First-principles data

r2SCAN with independent particles and HSE06's gap, at 589 nm predicts that Li4SiS4 [Pnma] has a refractive-index anisotropy Δn at 589 nm (when below the direct energy gap) of 0.043 and a n at 589 nm (for ħω < direct Eg) of 2.06.

r2SCAN+rVV10 gives LuAlWO6 [P312] a formation enthalpy of -3.10 eV/atom.

r2SCAN+rVV10 gives Cs2Ti3O7 [P2_1/c] a volume of 20.1 Å3/atom.

HSE06 gives KY(CN2)2 [R-3m] a calculated minimum direct energy gap of 4.37 eV.

r²SCAN gives Cd(OH)Br [P2_1/c] a r2SCAN electronic dielectric constant of 3.44.

r2SCAN+rVV10 predicts that SrAlSiH [P3m1] has a mh* along the heaviest direction of 0.69 m0, a splitting between the top two valence bands at the VBM of 0.22 eV, a minimum energy separation to the next conduction band for states near the CBM of 1.39 eV and a minimum splitting between the top two valence bands near the VBM of 0.16 eV.

PBEsol, for the best-conducting or the mean polarisation gives Ca2MgTl3 [P-3m1] (wavelength: 555, thickness: 10) a lowest plasmon energy (best-conducting or mean polarization) of 10.27 eV.

r²SCAN gives VPt3 [Pm-3m] a crystal density of 17.83 g/cm^3, an energy above the convex hull of competing phases of -22 meV per atom, a cohesion energy of 5.95 eV/atom and a DOS at EF of 0.95 per eV per atom.